Computed values

Task: estimate the r2SCAN+D3(BJ) result for C3H20N4Te10 [Fmm2].
Answer: average electron effective mass 0.94 m_e

Task: estimate the DFT (r2SCAN) result for TiSnPt$_{2}$S$_{8}$ [C2/m].
Answer: average electron effective mass 0.40 m_e

Task: estimate the MS2 result for ordered Hf$_{0.5}$Ti$_{0.5}$O$_{2}$ [P$\bar{4}$m2] (keeping the HfSnO$_{4}$ lattice) (remark: doubtful).
Answer: average electron effective mass 1.23 m_e

Task: estimate the hybrid DFT (HSE06) result for rock-salt ZnO [Fm$\bar{3}$m] (uniaxial strain ε = -1.5% along [111]).
Answer: average electron effective mass 0.23 m_e
When unstrained ZnO (wurtzite, P63mc) is measured, the electron mass is 0.24 m_e.

Task: estimate the HSE06+D3 result for COSe [R3m] (+4.5% (10$\bar{1}$0) biaxial strain).
Answer: average electron effective mass 1.46 m_e

Task: estimate the DFT (r2SCAN) result for Cu2Ga2STe3 [Pc] (P1 order with 42% unlike pairs).
Answer: average electron effective mass 0.12 m_e

Q: What does DFT (r2SCAN) give for Pb$_{3}$MgS$_{4}$ [Pmm2]?
A: The average electron effective mass is 0.21 m_e.

Task: estimate the DFT (PBEsol) result for HgZn$_{3}$S$_{2}$Se$_{2}$ [Pmm2].
Answer: average electron effective mass 0.08 m_e

Task: estimate the vdW-DF-C09 result for CsKPdSi2 [P-6m2].
Answer: average electron effective mass 0.36 m_e

Q: What does hybrid DFT (HSE06) give for MnS [I$\bar{4}$m2]?
A: The average electron effective mass is 0.93 m_e.

Q: What does HISS+SOC give for Rb$_{2}$TiWN$_{4}$ [I$\bar{4}$] (+2% (001) biaxial strain)?
A: The average electron effective mass is 0.56 m_e.

Q: What does DFT (r2SCAN) give for ordered Mg$_{0.5}$Zn$_{0.5}$O [P3m1] (uniaxial strain ε = +3% along [11$\bar{2}$0])?
A: The average electron effective mass is 0.28 m_e.

Task: estimate the HSEsol result for Al$_{2}$CS [I$\bar{4}$2d].
Answer: average electron effective mass 0.31 m_e

Q: What does DFT (PBEsol) give for Li$_{2}$MgCdAs$_{2}$ [P$\bar{4}$m2]?
A: The average electron effective mass is 0.08 m_e.

Q: What does rev-vdW-DF2 give for stibnite Sb2S3 [Pnma] (-1.5% biaxial strain in the (100) plane) (remark: doubtful)?
A: The average electron effective mass is 0.42 m_e.

Task: estimate the r2SCAN+rVV10 result for C$_{26}$H$_{18}$N$_{4}$Ni [Cmc2$_{1}$] (remark: doubtful).
Answer: average electron effective mass 2.10 m_e

Q: What does r2SCAN+D3(BJ) give for C2H6S2 [P212121] (+3% shear strain between [100] and [010])?
A: The average electron effective mass is 1.40 m_e.

Q: What does DFT (LDA) give for Sc2Te3 [R-3c] (remark: doubtful)?
A: The average electron effective mass is 0.71 m_e.

Q: What does DFT (r2SCAN) give for SiN$_{2}$ [Pa$\bar{3}$] (+2.4% (001) biaxial strain)?
A: The average electron effective mass is 0.61 m_e.

Q: What does DFT (r2SCAN) give for AgAuCdSiS$_{4}$ [I$\bar{4}$]?
A: The average electron effective mass is 0.18 m_e.

Task: estimate the TASK result for Zr$_{2}$PtS$_{6}$ [P$\bar{3}$m1].
Answer: average electron effective mass 0.67 m_e

Q: What does DFT (r2SCAN) give for delafossite AgAlO2 [R-3m] (+0.75% uniaxial strain along [11-20])?
A: The average electron effective mass is 0.52 m_e.

Task: estimate the DFT (PBEsol) result for Rb$_{3}$AgH$_{4}$ [Imm2].
Answer: average electron effective mass 0.82 m_e

Task: estimate the r2SCAN+D3(BJ) result for SbAs$_{3}$Se$_{6}$ [P2$_{1}$/m] (uniaxial strain ε = -0.8% along [100]).
Answer: average electron effective mass 0.25 m_e

Task: estimate the HSE06+D3 result for C$_{18}$H$_{4}$F$_{4}$N$_{4}$Se$_{4}$ [P$\bar{1}$] (remark: doubtful).
Answer: average electron effective mass 3.46 m_e

Task: estimate the DFT (PBEsol) result for MgGa2O4 [Pnma] (+1.12% shear strain between [100] and [010]).
Answer: average electron effective mass 0.26 m_e

Task: estimate the DFT (PBEsol) result for La2Y3ScO9 [P3m1].
Answer: average electron effective mass 1.62 m_e

Q: What does MS2 give for 4H-SiC [P6$_{3}$mc]?
A: The average electron effective mass is 0.35 m_e.
Experiment gives SiC (P63mc) an electron mass of 0.36 m_e (4H, conductivity).

Q: What does DFT (PBEsol) give for Sr$_{2}$CuO$_{2}$I [R$\bar{3}$m] (remark: doubtful)?
A: The average electron effective mass is 0.55 m_e.

Q: What does DFT (PBEsol) give for ordered AlAs$_{0.25}$Sb$_{0.75}$ [Pc]?
A: The average electron effective mass is 0.11 m_e.

Q: What does rVV10 give for C$_{4}$Cl$_{6}$Ge$_{2}$O$_{4}$Ru [P2$_{1}$/c] (P = 2 GPa)?
A: The average electron effective mass is 3.33 m_e.

Task: estimate the DFT (LDA) result for TaNbI$_{6}$Br$_{2}$ [C2] (uniaxial strain ε = +0.75% along [010]) (remark: doubtful: the gap is so narrow that the bands may be inverted).
Answer: average electron effective mass 1.53 m_e